First-principles data

DFT-HSE06 gives Al2GaZr in I4/mmm an E_form of -0.55 eV per atom.